Calculated properties

[DFT-r2SCAN] cubic BaSi2, +2% biaxial strain in the (111) plane, other dimensions held: frequency of the lowest Γ-point optical mode (negative values denote imaginary frequencies) = 53.36 cm⁻¹
[DFT-PBEsol] BaPdCdGa in R3m, on the lattice of BaPdInGa: frequency of the lowest Γ-point optical mode (negative values denote imaginary frequencies) = 60.61 cm⁻¹
[vdW-DF3-opt2] orthorhombic VGa in Cmcm, no. 63: frequency of the lowest Γ-point optical mode (negative values denote imaginary frequencies) = 14.22 cm⁻¹
[DFT-r2SCAN] trigonal GaAl2As3 in P31m, no. 157: frequency of the lowest Γ-point optical mode (negative values denote imaginary frequencies) = 70.81 cm⁻¹, lattice thermal conductivity at 300 K, averaged over x, y and z = 40.02 W m⁻¹ K⁻¹, κph(300 K) perpendicular to the c axis = 40.60 W m⁻¹ K⁻¹, c-axis component of the lattice thermal conductivity tensor at 300 K = 38.86 W m⁻¹ K⁻¹, κl,avg (300 K, no isotope scattering) = 40.55 W m⁻¹ K⁻¹
[MACE-MPA-0 (machine-learned potential)] cubic PdZn2 in Fm-3m, no. 225: frequency of the lowest Γ-point optical mode (negative values denote imaginary frequencies) = 136.8 cm⁻¹
[DFT-HSE06] cubic LiScCuAl in F-43m, no. 216, on the lattice of LiScAuAl: frequency of the lowest Γ-point optical mode (negative values denote imaginary frequencies) = 167.6 cm⁻¹
[DFT-r2SCAN] chalcopyrite MgGeSb2: frequency of the lowest Γ-point optical mode (negative values denote imaginary frequencies) = 49.47 cm⁻¹
[PET-OMat-S (machine-learned potential)] monoclinic TaMo3CN in Cm, no. 8: frequency of the lowest Γ-point optical mode (negative values denote imaginary frequencies) = 118.0 cm⁻¹
[DFT-HSE06] orthorhombic Sc3Sb2S in Immm, no. 71: frequency of the lowest Γ-point optical mode (negative values denote imaginary frequencies) = 68.82 cm⁻¹
[DFT-PBEsol] rhombohedral CaCu4P2 in R-3m, no. 166, +1% biaxial strain in the (0001) plane: frequency of the lowest Γ-point optical mode (negative values denote imaginary frequencies) = 83.05 cm⁻¹
[DFT-PBEsol] trigonal CdTiTeO6 in P312, no. 149: frequency of the lowest Γ-point optical mode (negative values denote imaginary frequencies) = 78.99 cm⁻¹, average high-frequency dielectric constant = 5.001, directionally averaged long-wavelength refractive index = 2.236, optical anisotropy Δn (ne − no) = -0.331
[PBEsol+D3(BJ)] tetragonal Sr2AuO4 in I4/mmm, no. 139: frequency of the lowest Γ-point optical mode (negative values denote imaginary frequencies) = 75.44 cm⁻¹